Simulation summary

* orthorhombic Au12AgIn3 in Amm2: DFT (PBEsol) density of states within about 0.4 eV of the Fermi level 0.302 states/eV per atom